Calculated properties

Within DFT (LDA), ordered GaSe0.75S0.25 (space group Cm) is found to have a formation energy referenced to the R3m phases of GaSe and GaS of 5.778 meV per atom.